Simulation summary

Crystal	System	Theory	Remark	Result
gaseous tetraethoxozirconium (Zr(OEt)4)	Zr atom (bonded to 4 O), isolated, in vacuum	PBEsol ΔSCF on r2SCAN+rVV10 geometries	its lab check passed, but lacked some of these elements; its calibration, in a metal, may not carry over; less sure for a transition metal in a compound	core-level Zr 3d5/2 binding energy (from the vacuum level, calibrated to one measured line) 186.39 eV
amorphous SiO2 with 4.1 Si-CH3 per nm²	Zr atom (in Cl3Zr; bonded to 3 Cl, and to O of the surface) of reacted ZrCl4 (split into Cl3Zr (on O) and Cl (on Si)), coverage 0.69 per nm²	PBEsol ΔSCF on r2SCAN+rVV10 geometries	its lab check passed, but had no case like this; one small patch, and a learned potential made the glass; its calibration, in a metal, may not carry over; other products may be lower; less sure for a transition metal in a compound	core-level Zr 3d5/2 binding energy (from the vacuum level of the adsorbate-free surface, calibrated to one measured line) 187.46 eV
hydroxylated monoclinic ZrO2(-111), with 4.5 bridging OH per nm²	surface Zr atom (bonded to 7 O; 1.6 Å below the adsorbate-free surface's top heavy atom) beside reacted H2O2 (split into HO2 (on Zr) and H (on O)), coverage 0.75 per nm²	r2SCAN ΔSCF on r2SCAN+rVV10 geometries	its lab check passed, but had no case like this; its calibration, in a metal, may not carry over; other products may be lower; less sure for a transition metal in a compound	core-level Zr 3d5/2 binding energy (from the vacuum level of the adsorbate-free surface, calibrated to one measured line) 185.91 eV
hydroxylated α-Al2O3 (0001) facet with bridge-bonded OH at a surface concentration of 15.3/nm²	Zr atom (bonded to 4 Br, and to 3 O of the surface) of intact adsorbed ZrBr4, θ = 0.73 nm⁻²	r2SCAN ΔSCF on r2SCAN+rVV10 geometries	its lab check passed, but had no case like this; its calibration, in a metal, may not carry over; less sure for a transition metal in a compound	core-level Zr 3d5/2 binding energy (from the vacuum level of the adsorbate-free surface, calibrated to one measured line) 186.34 eV
amorphous InGaZnO4 surface with OH at an areal density of 6.9 nm⁻²	Zr atom (bonded to 3 N and 5 C, and to O of the surface) of intact adsorbed ZrCp(NMe2)3, θ = 0.86 nm⁻²	PBEsol ΔSCF on r2SCAN+rVV10 geometries	its lab check passed, but had no case like this; one small patch, and a learned potential made the glass; the surface is metastable, as it has a lower form; its calibration, in a metal, may not carry over; at best metastable, as a reacted form is lower; less sure for a transition metal in a compound	core-level Zr 3d5/2 binding energy (from the vacuum level of the adsorbate-free surface, calibrated to one measured line) 186.15 eV
clean (111) surface of copper	Zr atom (bonded to 4 Br, and to 3 Cu of the surface) of intact adsorbed ZrBr4, θ = 1.14 nm⁻²	r2SCAN ΔSCF on r2SCAN+rVV10 geometries	its lab check passed, but had no case like this; its calibration, in a metal, may not carry over; less sure for a transition metal in a compound	core-level Zr 3d5/2 binding energy (from the Fermi level, calibrated to one measured line) 180.46 eV
a-Si3N4 surface at coverages of 4.3 nm⁻² for NH2 and 4.3 nm⁻² for NH	Zr atom (bonded to 4 Cl, and to 2 N of the surface) of intact adsorbed ZrCl4, θ = 0.86 nm⁻²	PBEsol ΔSCF on r2SCAN+rVV10 geometries	its lab check passed, but had no case like this; one small patch, and a learned potential made the glass; the surface is metastable, as it has a lower form; its calibration, in a metal, may not carry over; less sure, as electrons probably drifted into a level that the hole pulls down; less sure for a transition metal in a compound	core-level Zr 3d5/2 binding energy (from the vacuum level of the adsorbate-free surface, calibrated to one measured line) 185.80 eV
ZrN(100) (clean surface)	-	PBEsol ΔSCF on r2SCAN+rVV10 geometries	its lab check passed, but had no case like this; its calibration, in a metal, may not carry over	core-level Zr 3d5/2 binding energy (interior line, in the bulk, from the Fermi level, calibrated to one measured line) 179.62 eV
RuAl(110) (clean surface)	Zr atom (bonded to 4 Cl, and to Ru of the surface) of intact adsorbed ZrCl4, θ = 1.00 nm⁻²	PBEsol ΔSCF on r2SCAN+rVV10 geometries	its lab check passed, but had no case like this; its calibration, in a metal, may not carry over; less sure for a transition metal in a compound	core-level Zr 3d5/2 binding energy (from the Fermi level, calibrated to one measured line) 180.04 eV
bare Rh(111)	Zr atom (bonded to 4 N, and to 3 Rh of the surface) of intact adsorbed Zr(NMe2)4, coverage 1.01 per nm²	PBEsol ΔSCF on r2SCAN+rVV10 geometries	its lab check passed, but had no case like this; its calibration, in a metal, may not carry over; less sure for a transition metal in a compound	core-level Zr 3d5/2 binding energy (from the Fermi level, calibrated to one measured line) 179.75 eV
clean (111) surface of iridium	Zr atom (bonded to 3 N and 5 C) of intact adsorbed ZrCp(NMe2)3, θ = 0.98 nm⁻²	PBEsol ΔSCF on r2SCAN+rVV10 geometries	its lab check passed, but had no case like this; its calibration, in a metal, may not carry over; at best metastable, as a reacted form is lower; less sure for a transition metal in a compound	core-level Zr 3d5/2 binding energy (from the Fermi level, calibrated to one measured line) 180.42 eV
Mo(110)-(2×1) with 0.5 ML of O in threefold hollow sites	Zr atom (in C9H17N2Zr; bonded to 2 N and 5 C, and to 2 O of the surface) of reacted ZrCp(NMe2)3 (split into C9H17N2Zr (on Mo and O) and C2H6N (on Mo)), θ = 0.89 nm⁻²	PBEsol ΔSCF on r2SCAN+rVV10 geometries	its lab check passed, but had no case like this; its calibration, in a metal, may not carry over; other products may be lower; less sure for a transition metal in a compound	core-level Zr 3d5/2 binding energy (from the Fermi level, calibrated to one measured line) 180.64 eV